DFT results

crystal  case  functional  remark  result
unsupported 4-cation-layer (111) slab cleaved from ferroelectric o-Hf₀.₅Zr₀.₅O₂ (Pca21)  P ∥ c, alternating Hf/Zr planes, 1 × (OH⁻ on the P+ face, H⁺ on the P− face) adsorbed per 45 Å²  one-shot HSE06 on r²SCAN+rVV10 orbitals and geometries  not checked against measurements; sensitive to the arrangement of H; the k-mesh can miss a band edge  ionization energy at the positive polar face 7.35 eV; ionisation energy at the polarisation's negative face 6.88 eV; EA of the positively polarized surface 1.91 eV; electron affinity (EA) on the face with negative polarisation charge 1.44 eV; calculated energy band gap (counting any surface states) 5.44 eV
unsupported 3-cation-layer (011) slab cleaved from ferroelectric o-ZrO₂ (Pca21)  uncapped clean surfaces, c-axis polar, sides named for the polarization inherited from the bulk on cutting  r²SCAN+rVV10  not checked against measurements; the film left that phase as it relaxed, and what it became depends on the search; the k-mesh can miss a band edge  ionization energy at the positive polar face 6.24 eV; ionisation energy at the polarisation's negative face 7.57 eV; EA of the positively polarized surface 2.22 eV; electron affinity (EA) on the face with negative polarisation charge 3.55 eV; calculated energy band gap (counting any surface states) 4.02 eV
cubic-derived (Fm-3m) HfO₂ (100) film with 5 layers of metal ions and vacuum on both sides  adsorbate-free, no symmetry breaking allowed  HSE06 on r²SCAN+rVV10 geometries  this method missed its lab check; keeps its phase only while its symmetry is held; the k-mesh can miss a band edge  E_vac − E_VBM(bulk) averaged over both surfaces 8.81 eV
a free-standing (100) film of 6 cation layers cut from θ (C2/m) Al2O3  indexed on a 11.8 × 2.9 × 5.6 Å cell, 2×1 cell, with 3 HF taken up on each face per 33 Å² cell  r²SCAN+rVV10  not checked against measurements; some molecules are loosely bound and turn easily; sensitive to the arrangement of H; the k-mesh can miss a band edge  mean ionization potential (IP) of the top and bottom surfaces 8.09 eV; E_ea averaged over the two sides 2.53 eV; calculated energy band gap (counting any surface states) 5.56 eV